Simulation summary

crystal, symmetry, case, theory, substitution energy E_sub [eV]
TaNb2VC4, P4/mmm, "W replacing Nb, 1-in-8 replacement", PET-OMat-S (machine-learned potential), 1.21
ZnHgMg2Te4, P-4m2, "Cd replacing Zn, 1-in-4 replacement", r2SCAN+D3(BJ)-ATM, -0.11